Crystal & Symmetry & Theory & Remark & Result \\
\hline
HfWV2C4 & C2/m, #12 & DFT-HSE06 & - & volume 10.0 Å³ per atom \\
AlP5N5As & P-6m2, #187 & DFT (LDA) & - & density of states within about 0.4 eV of the Fermi level 0.455 states/eV per atom \\
Au7Cu & I4/mmm, #139 & BEEF-vdW & doubtful & density of states within about 0.2 eV of the Fermi level 0.273 states/eV per atom \\
copper(II) metasilicate (CuSiO3) & Pmma, #51 & AM05+SOC & not the ground state & largest spin moment on one atom 0.626 μB; largest orbital moment on one atom, in size 0.069 μB \\